TiN (100), bare, Mo(CO)6 adsorbed on a full inhibitor layer of HCOOH (bound by HCOOH → CHO2* + ½ H2; 5.6 per nm²), less one molecule per cell,, 10 Pa gas pressure, 1.78 nm² cell by transition-state theory on optB88-vdW//r2SCAN+rVV10 (remark: not checked against measurements; its electronic state is in doubt; with estimated vibrations) → log10(θ) at adsorption-desorption equilibrium for the intact molecule, 250 °C, reactions ignored -5.3
pristine Ru(0001), bis(cyclopentadienyl)cobalt adsorbed on a full inhibitor layer of butanethiol (bound by BuSH → C4H9S* + ½ H2; 5.7 per nm²), less one molecule per cell,, 10 Pa gas pressure, 1.57 nm² cell by transition-state theory on optB88-vdW//r2SCAN+rVV10 (remark: not checked against measurements; with estimated vibrations) → log10(θ) at adsorption-desorption equilibrium for the intact molecule, 250 °C, reactions ignored -6.9
a-HfO₂ (6.7 OH/nm²), reaction O-H* + HfCpCl3 → O-HfCl3* + CpH (HfCpCl3 = trichloro(cyclopentadienyl)hafnium) at a full inhibitor layer of butanethiol (bound by BuSH + OH* → C4H9S* + H2O; 3.3 per nm²), 1.19 nm² supercell by r2SCAN+rVV10 (remark: an unconfirmed saddle; one patch of a glass that a learned potential made) → QTAIM charge of the reacting O atom at the transition state -1.26 e, QTAIM charge of the reacting H atom at the transition state 0.43 e, QTAIM charge of the reacting Hf atom at the transition state 2.48 e, QTAIM charge of the reacting C atom at the transition state -0.23 e
disordered RuO2 layer on Ru(0001), with 3.8 OH per nm² (a model of ruthenium's native oxide), reaction O-H* + Ru(EtCp)2 → O-Ru(EtCp)* + EtCpH (Ru(EtCp)2 = bis(ethylcyclopentadienyl)ruthenium), 1.57 nm² cell by rev-vdW-DF2//r2SCAN+rVV10 (remark: not checked against measurements; its electronic state is in doubt; one patch of a glass that a learned potential made) → reaction energy before product desorption, relative to the separated reactants -0.34 eV, energy of the separated products relative to the separated reactants 1.42 eV, net reaction energy with reactants and products at infinite separation and the surface annealed 0.96 eV, gaseous product desorption energy 1.77 eV
pristine W(110), reaction [C6H12BO2]* + HfCl4 → Cl* + [C6H12BO2]HfCl3* at a full inhibitor layer of pinacolborane (bound by HBpin → BC6H12O2* + ½ H2; 2.7 per nm²), 1.48 nm² supercell by r2SCAN+rVV10 (remark: not checked against measurements) → reaction energy before product desorption, relative to the separated reactants -1.32 eV
a-SiO₂ (4.1 OH/nm²), reaction RuCpEt(CO)2 → Ru(C5H5)Et(CO)* + CO (RuCpEt(CO)2 = dicarbonyl(cyclopentadienyl)(ethyl)ruthenium) at a full inhibitor layer of bis(dimethylamino)dimethylsilane (bound by SiMe2(NMe2)2 + H* → SiC4H12N* + C2H7N; 2.1 per nm²), less one molecule per cell,, 1.45 nm² supercell by r2SCAN+rVV10 (remark: not checked against measurements; a product has no bond to the surface, and might desorb; one patch of a glass that a learned potential made; the reference layer relaxed to a lower form; the slab has a lower form) → reaction energy before product desorption, relative to the separated reactants 1.50 eV, energy of the separated products relative to the separated reactants 1.98 eV
amorphous Si₃N₄, surface groups: 4.3 NH₂/nm² + 4.3 NH/nm², Mo(CO)6 adsorbed on a full inhibitor layer of octylphosphonic acid (bound by OctPO3H2 + NH2* → PC8H18O3* + NH3; 4.3 per nm²), less one molecule per cell,, 10 Pa gas pressure, 1.16 nm² cell by transition-state theory on r2SCAN+rVV10 (remark: not checked against measurements; one patch of a glass that a learned potential made; the reference layer relaxed to a lower form; the slab has a lower form; with estimated vibrations) → log10(θ) at adsorption-desorption equilibrium for the intact molecule, 250 °C, reactions ignored -8.6
AlN(0001) with a mixed 3:1 NH₂:NH₃ termination, one group on every top Al atom, reaction N-H* + Si(nPr)(OMe)3 → N-Si(nPr)(OMe)2* + MeOH (Si(nPr)(OMe)3 = trimethoxy(propyl)silane), 10 Pa gas pressure, 1.00 nm² cell by transition-state theory on optB88-vdW//r2SCAN+rVV10 (remark: r2SCAN+rVV10 missed its lab check on sticking probabilities; a higher saddle may lie on the way; an unconfirmed saddle; from a constrained structure, not a true saddle; the polar slab has an unscreened field) → Arrhenius activation energy for reaction from the adsorbed state (250 °C) 2.04 eV, common logarithm of the forward reaction rate coefficient (per second, from the adsorbed state) at 250 °C -10.7, log10 of the backward rate constant (s⁻¹) at 250 °C 2.5, log10 of the probability of reaction per gas-surface collision at 250 °C -20.3
pristine Cu(111), reaction HfCl4 → HfCl3* + Cl* at a full inhibitor layer of phenol (bound by phenol → C6H5O* + ½ H2; 4.7 per nm²), less one molecule per cell,, 10 Pa gas pressure, 1.48 nm² cell by transition-state theory on r2SCAN+rVV10 (remark: not checked against measurements; from a constrained structure, not a true saddle; the inhibitors move aside, over an unknown barrier; with estimated vibrations) → lg(A/s⁻¹) for the forward reaction of the adsorbed reactant, T = 250 °C 13.1, common logarithm of the forward reaction rate coefficient (per second, from the adsorbed state) at 250 °C 8.0
a-Ta₂O₅ (4.7 OH/nm²), bis(cyclopentadienyl)dihydridomolybdenum adsorbed, 1.27 nm² supercell by optB88-vdW//r2SCAN+rVV10 (remark: not checked against measurements; one patch of a glass that a learned potential made; the slab has a lower form) → energy of molecular adsorption, with negative values meaning bound -1.46 eV
wz-CoO(0001) with 5.7 bridging OH nm⁻², as a model of the native oxide on cobalt, reaction O-H* + Mo(C6H6)2 → O-Mo(C6H6)(C6H6·H)*, 10 Pa gas pressure, 1.40 nm² cell by transition-state theory on r2SCAN+rVV10 (remark: this method missed its lab check on sticking probabilities; a lower path may exist; with estimated vibrations) → lg(A/s⁻¹) for the forward reaction of the adsorbed reactant, T = 250 °C 12.9, common logarithm of the forward reaction rate coefficient (per second, from the adsorbed state) at 250 °C -2.1
Mo(110), with half a layer of O in threefold hollows (2×1), reaction [C6H5N]H* + Ru(EtCp)2 → [C6H5N]Ru(EtCp)* + EtCpH (Ru(EtCp)2 = bis(ethylcyclopentadienyl)ruthenium) at a full inhibitor layer of aniline (bound by aniline → C6H6N* + ½ H2; 3.9 per nm²), less one molecule per cell,, 1.82 nm² cell, gas at 10 Pa by transition-state theory on optB88-vdW//r2SCAN+rVV10 (remark: not checked against measurements; from a constrained structure, not a true saddle; with estimated vibrations) → common logarithm of the forward reaction rate coefficient (per second, from the adsorbed state) at 250 °C -29.8